alpha-cristobalite SiO2 (P41212), (001) surface, 8.8 Å film by DFT-LDA => electron affinity (EA) 3.97 eV [measured: SiO2 (amorphous): electron affinity = 0.9 eV (300 K, approximate)]
reidite (ZrSiO4) (I41/a), (001) surface, 8.0 Å film by HSE06@PBE => electron affinity (EA) 2.59 eV